Calculations on an O atom (bonded to 2 In and 1 Zn; 3.53 Å from the defect) at an O vacancy holding one H (charge +1; as H on metal; the missing O was bonded to 2 Ga and 1 Zn; nearest metals Ga at 1.8 Å, Zn at 2.0 Å, Ga at 2.8 Å, Zn at 3.2 Å and In at 3.3 Å) in amorphous InGaZnO4 (a-InGaZnO4) with LAK on r2SCAN geometries (remark: such values missed their lab check; a learned potential made the glass) yield a C_Q (e²qQ/h) of ¹⁷O of 3.33 MHz.
With HSE06-D3(BJ)//r2SCAN+rVV10, we obtain for the reaction O-H* + SiMe3(NMe2) → O-SiMe2(NMe2)* + CH4 (first ligand exchange) on amorphous SiO2 with 4.1 OH/nm² (in-plane supercell area 1.45 nm²) (remark: r2SCAN+rVV10 missed its lab check on barriers; a higher saddle may lie on the way; a lower path may exist; one patch of a glass that a learned potential made) an E_a from the adsorbed state of 1.91 eV, an energy of the transition state above the separated reactants of 0.80 eV, a ΔE‡_rev (adsorbed products) of 2.91 eV and an overall energy barrier including desorption (largest rise from any state to a later one) of 1.91 eV.